Computed values

WC gives neutral V(Cu) in Cu2CdSnTe4 (No. 121) (vs. pure elements, 32 atoms/cell) an E_form of 0.00 eV.

SevenNet-0 (machine-learned potential) gives the (111) surface of alpha′-Ag3In (Pm-3m) (9.8 Å film) a surface energy of 0.57 J m⁻².

DFT (PBE) gives the RbKCl2(11-20) surface (No. 166) (thickness t = 4.5 Å) (remark: doubtful: it includes the strain energy of another functional's geometry) a surface energy of 0.30 J m⁻².

PET-MAD-S 1.6 (machine-learned potential) predicts that ZrSnGeSi3N8 (No. 160) has a ΘD (elastic) of 763.1 K.

DFT (PBE) gives MgScGe2 (No. 38) a near-Fermi-level density of states (DOS, window half-width ≈ 0.2 eV) of 0.452 states/eV per atom and an avg. Fermi velocity vF of 4.352 10⁵ m/s.

DFT (PBEsol) predicts that a slab cut parallel to the (001) plane of MgO (ca. 10 Å thick, outermost magnesium exchanged for nickel) has a near-Fermi-level density of states (DOS, window half-width ≈ 0.2 eV) of 0.262 states/eV per atom, a spin polarization near the Fermi level of -56.82 % and a largest single-site spin moment (m_max) of 1.356 Bohr magnetons.

PW91 gives the CdZrCSe(11-20) surface (No. 156) (thickness t = 8.0 Å) an ionization potential (IP) of 4.66 eV.

SevenNet-l3i5 (machine-learned potential) predicts that WMoO6 (P4cc) has a volume of 14.4 A^3/atom.

DFT (PBE) gives the (100) surface of TiVO4 (I-4m2) (7.5 Å film) a workfunction of 4.56 eV.

DFT (PBE) predicts that the Mg2CdZnS4(11-20) surface (No. 156) (thickness t = 4.0 Å) has an ionization potential (IP) of 6.45 eV.

DFT (PBE) predicts that Cd8SSeTe6 (No. 25) has a formation energy of -0.48 eV atom⁻¹.

r2SCAN meta-GGA gives As(S) (site 1 of 4) in Cd2Zn3S4Se (No. 160) (doped with 25% arsenic) a lattice parameter along the a axis of 3.938 Å, a cell parameter along the c axis of 50.94 Å, an average distance from the dopant site to its 4 nearest neighbors of 2.588 Å and a ΔV_atom/V_atom of 1.557 %.

DFT (PBEsol) predicts that the (11-20) surface of HCdOCl (P63mc) (9.1 Å film) has an ionization potential (IP) of 7.03 eV.

DFT (PBE) predicts that Sc2AsPO8 (No. 119) (remark: doubtful) has a conduction-band effective mass of 0.90 m₀.

r2SCAN meta-GGA gives the Sn5C4Ge(11-20) surface (No. 160) (thickness t = 7.5 Å) a calculated bandgap of 0.53 eV.

DFT (PBEsol) gives neutral V(Zn) in Be3ZnO4 (No. 121) (biaxially strained by +0.5% in the (001) plane, supercell of 32 atoms, pure-element chemical potentials) an E_form of 5.11 eV.